Simulation summary

crystal  symmetry  method  volume per atom [A^3/atom]
orthorhombic Mg5Se4S  #36  HSE06  25.6